Crystal; Symmetry; Theory; Remark; Result
Fe5Si; P-3m1; r2SCAN+DMFT at 600 K with a fixed double counting, paramagnetic, with an assumed rate for phonons; -; "DMFT-calculated dc resistivity in the PM phase at 600 K 138 μΩ cm; paramagnetic DMFT Seebeck coefficient at 600 K 0.0 μV K⁻¹"
Mn4ZrSi2; P42/mnm; r²SCAN; -; volume per atom 14.2 A^3/atom
Sc5SbSe4(105) surface; Immm; r²SCAN; -; γ_surf 0.45 J/m2
Zn2V3; I4/mmm; r²SCAN; -; "crystal density 6.71 g/cm3; formation energy with respect to competing phases 40 meV/atom; E_coh per atom 3.44 eV atom⁻¹; Fermi-level density of states 0.39 per eV per atom"
RbLaS4; P4/nbm; r2SCAN's bands fitted to HSE06's (with spin-orbit coupling); -; Eg used (HSE06+SOC) 2.31 eV
stannite ZnAg2SiS4; -; r²SCAN; -; κL along the highest-κ direction at 300 K (r2SCAN, BTE) 1.09 W m⁻¹ K⁻¹
ScMn2SiC; Cmcm; r²SCAN; -; net magnetic moment μ 0.65 μB/atom
AlCo4Fe3; Im-3m; r²SCAN; -; formation enthalpy -0.29 eV atom⁻¹
SrTeO4; Pbcn; r2SCAN+rVV10; -; "crystal density 5.07 g/cm3; formation energy with respect to competing phases -90 meV/atom; E_coh per atom 4.66 eV atom⁻¹"
GaAgTeSe; Cc; r2SCAN+rVV10; -; κL along the highest-κ direction at 300 K (r2SCAN, BTE) 0.95 W m⁻¹ K⁻¹
GaEr2Te; Cmcm; Boltzmann equation in r2SCAN; "without scattering by electrons; metallic, and in good metals electrons carry most of the heat; the lattice part leaves out scattering by electrons, so may be too high"; "lattice thermal conductivity anisotropy ratio κ_max/κ_min at 300 K (BTE, r2SCAN) 2.39; κ_lat along the lowest-conductivity axis (T = 300 K, BTE, r²SCAN) 2.90 W m⁻¹ K⁻¹; average lattice thermal conductivity at 300 K (r2SCAN) 5.58 W m⁻¹ K⁻¹"
Al2ScCON; P3m1; an independent-particle absorption spectrum (r2SCAN, shifted to HSE06's gap); -; "computed optical absorption edge minus bandgap 0.71 eV; double refraction for 589 nm light 0.139; refractive index at 589 nm 2.40"
Al12BaO19; P63mc; Slack's formula on r2SCAN's elastic constants; -; lattice thermal conductivity at 300 K from the Slack model 9.9 W m⁻¹ K⁻¹
HfNiBr6; P-31c; r2SCAN+U; -; "crystal density 4.90 g/cm3; formation energy with respect to competing phases 1 meV/atom"
V4Ni2O9; Cc; r2SCAN+U; -; K0 211 GPa
Sc4AsS3; I4/mmm; r²SCAN; -; volume per atom 18.5 A^3/atom